DFT results

Mo4Fe4AlSi3 (Pm) by r²SCAN => magnetic moment per atom 0.00 Bohr magnetons per atom
LaPd2O4 (I41/a) by r²SCAN (remark: the magnetic order is undecided) => magnetic moment per atom 0.07 Bohr magnetons per atom
VSnAs2 (P63/mmc) by r2SCAN+rVV10 (remark: the magnetic order is undecided) => magnetic moment per atom 0.00 Bohr magnetons per atom
MAX-phase V2GaC by r²SCAN => magnetic moment per atom 0.00 Bohr magnetons per atom
PdTe2 (Pa-3) by r²SCAN => magnetic moment per atom 0.00 Bohr magnetons per atom
ThMg2CrC2N2 (P63/mmc) by GGA-PBEsol => magnetic moment per atom 0.00 Bohr magnetons per atom
Cr5B2 (I4/mcm) by r²SCAN => magnetic moment per atom 0.00 Bohr magnetons per atom
SrCd2O3 (Cmcm) by r²SCAN => magnetic moment per atom 0.00 Bohr magnetons per atom
Fe8Ti3O18 (C2/m) by HSE => magnetic moment per atom 0.00 Bohr magnetons per atom
GeSe2S (P3221) by r²SCAN => magnetic moment per atom 0.00 Bohr magnetons per atom
SrTiO (Ibam) by r²SCAN => magnetic moment per atom 0.00 Bohr magnetons per atom
RuTa2O7 (P1) by r2SCAN+rVV10 => magnetic moment per atom 0.00 Bohr magnetons per atom
AlO(CO3) (Ama2) by r2SCAN+rVV10 => magnetic moment per atom 0.00 Bohr magnetons per atom
BeSi(AsO4)2 (P-4) by r²SCAN => magnetic moment per atom 0.00 Bohr magnetons per atom
Cr5Mn4FeH10 (P4/m) by r²SCAN => magnetic moment per atom 0.00 Bohr magnetons per atom
PrZrCl7 (P-1) by r2SCAN+rVV10 (remark: 4f moments left out) => magnetic moment per atom 0.00 Bohr magnetons per atom
SnVO2 (Cmcm) by r2SCAN+U+rVV10 (remark: the magnetic order is undecided) => magnetic moment per atom 0.00 Bohr magnetons per atom
Ba3Mn2As2Te2 (R-3m) by r2SCAN+rVV10 => magnetic moment per atom 0.00 Bohr magnetons per atom
KPO3 (Pbcm) by r2SCAN+rVV10 => magnetic moment per atom 0.00 Bohr magnetons per atom
Hf3O4H4 (C2/m) by r²SCAN => magnetic moment per atom 0.00 Bohr magnetons per atom
YCu3Ge2 (P4/nmm) by r²SCAN => magnetic moment per atom 0.00 Bohr magnetons per atom
KBi2ScTiOs2O12 (R3) by HSE => magnetic moment per atom 0.00 Bohr magnetons per atom
BiGeS4 (P21/c) by r2SCAN+rVV10 => magnetic moment per atom 0.00 Bohr magnetons per atom
CoPtSi (Pnma) by r²SCAN => magnetic moment per atom 0.00 Bohr magnetons per atom